First-principles data

compound; symmetry; system; method; remark; result; observed
NbO6TaV2; R3; -; r2SCAN+U and HSE06; -; "optical dielectric constant 7.67; lattice contribution to the static dielectric constant 10.9; refractive index n 2.77; Δn 0.090; below-bandgap Fresnel reflectance 0.220; electronic contribution to the polarizability 18.6 Å³ per formula unit"; -
CdS; R3m; at 300 K; r2SCAN+rVV10; -; "frequency at 50% cumulative lattice thermal conductivity for 100 nm grains 50 cm^-1; frequency at 90% cumulative lattice thermal conductivity for 100 nm grains 113 cm^-1"; -
Au2GeS3; Cmc21; -; r2SCAN and r2SCAN+rVV10; -; "n_a 2.360; index of refraction for b-polarized light 2.694; refractive index for light polarized along the c axis 2.747"; -
As4HfNi3PdTiZr; Pm; mobile electrons; r2SCAN + SOC; The undoped crystal's own electrons and holes change the coefficient by 10 μV/K or more up to 10²¹ per cm³ at 300 K, up to 10²¹ at 600 K and up to 10²¹ at 900 K, and the second set's often at heavier doping and lower temperature too. Those values hang on the overlap, and on giving electrons and holes the same relaxation time. r2SCAN can close a real gap. HSE06 gives these bands no gap; "Seebeck coefficient at room temperature and a carrier concentration of 1e+18 cm⁻³ -6 μV/K; Seebeck coefficient at room temperature and a carrier concentration of 1e+19 cm⁻³ -7 μV/K; Seebeck coefficient at room temperature and a carrier concentration of 1e+20 cm⁻³ -17 μV/K; Seebeck coefficient at room temperature and a carrier concentration of 1e+21 cm⁻³ -70 μV/K"; -
YAlTeO6; P-31c; electrons; r2SCAN + SOC; -; peak relaxation-time-normalized power factor at room temperature with S at least 100 μV K⁻¹ in absolute value 3.0 ×10¹⁰ W/(m K² s); -
β-MoB; Cmcm; -; r²SCAN; -; "max. phonon frequency 732 cm^-1; first moment of the normalized phonon density of states 390 cm^-1; first-moment Debye temperature 748 K; largest phonon band gap 181 cm^-1; ZPE 72.5 meV per atom; specific heat at constant volume at 298 K 0.343 J/g·K"; MoB (phase not stated): Debye temperature = 553 K (calorimetric, low-temperature specific heat)
HfMn2Se6; C2/m; -; r2SCAN+rVV10; -; "avg. on-site spring constant k of Mn 160 N/m; avg. on-site spring constant k of Hf 147 N/m; avg. on-site spring constant k of Se 116 N/m"; -
AuCoO2; R-3m; -; r2SCAN+U; without LO-TO splitting; highest Γ-point phonon frequency 682 cm^-1; -
epsilon-Fe2N-type CW2; -; -; r²SCAN; -; "superconducting Tc (mu* = 0.10) 15 K; superconducting Tc (mu* = 0.16) 11 K"; -
Mg2Ni3P; R-3m; -; r²SCAN; -; energy of the highest-frequency phonon mode 49 meV; -
Ba3O9Sn2Zr; P-3m1; at 600 K; r²SCAN; -; "lattice thermal conductivity along the a axis 3.6 W/(m·K); lattice thermal conductivity κ_l in the b direction 3.6 W/(m·K); lattice part of the thermal conductivity along c 3.6 W/(m·K)"; -
CrLaMnO8Sr3; Amm2; -; r2SCAN+U; -; "minimum Mn–O interatomic distance 1.88 Å; minimum Cr–O interatomic distance 1.95 Å; minimum La–O interatomic distance 2.38 Å; minimum Sr–O interatomic distance 2.45 Å"; -